DFT results

rhombohedral platinum nickel telluride PtNiTe2(11-20) surface in R3m, No. 160, film 7.8 angstroms in thickness | MACE-MPA-0 (machine-learned potential) | surface energy: 0.57 J/m²
trigonal TaNI in P3m1, No. 156, 2D form, layer count 2 | PBE+D3(BJ) | density of states within about 0.2 eV of the Fermi level: 0.610 states/eV per atom
wurtzite CdS in P63mc, (11-20) surface, 4.1 Å film | PBE0@PBE | ionization potential: 7.18 eV [experiment: CdS (P63mc): ionisation energy 7.21 eV]
antifluorite Li2S in Fm-3m, (110) surface, 6.1 Å film | DFT-PBE | electron affinity: 2.15 eV
cobalt blue (CoAl2O4), neutral aluminum on the cobalt site (Al(Co)), supercell size: 56 atoms, reference: pure elements | DFT (r2SCAN) | formation energy: -2.50 eV
3C-carborundum | MACE-MPA-0 (machine-learned potential) | elastic Debye temperature: 1064 K [experiment: Debye temperature 1200 K (3C, quoted as acoustic-phonon Debye temperature, approximate)]
hexagonal close-packed yttrium, neutral carbon in an interstitial position (C(i)), supercell of 36 atoms | SCAN | density of states within about 0.4 eV of the Fermi level: 1.528 states/eV per atom
monoclinic iron cobalt nickel boride Fe6CoNiB8 in C2, No. 5 | DFT (LDA) | density of states within about 0.4 eV of the Fermi level: 0.583 states/eV per atom | spin polarisation near the Fermi level: -50.75 % | largest spin moment on one atom: 1.473 μB